r²SCAN gives interstitial O adjacent to a native C interstitial in 4H-CSi (4H polytype, charge 0, C1 symmetry, local vibrational mode: the highest of 6) a share of the mode's kinetic energy (on the defect's C) of 0.69, a share of the mode's kinetic energy (on a C 1.52 Å from the defect's C) of 0.19, a share of the mode's kinetic energy (on a Si 1.72 Å from the defect's C) of 0.05, a share of the mode's kinetic energy (on the defect's O) of 0.04 and an angle of the motion from the c axis (for the defect's C) of 3 degrees.
r²SCAN gives interstitial N adjacent to a Ti dopant on a Hf site in m-HfO₂ (charge +3, C1 symmetry, local vibrational mode: the highest of 2) (remark: the structure may be metastable in r2SCAN) a share of the mode's kinetic energy (on the defect's N) of 0.71, a share of the mode's kinetic energy (on an O 1.40 Å from the defect's N) of 0.13, a share of the mode's kinetic energy (on an O 1.44 Å from the defect's N) of 0.08 and a share of the mode's kinetic energy (on an O 1.43 Å from the defect's N) of 0.07.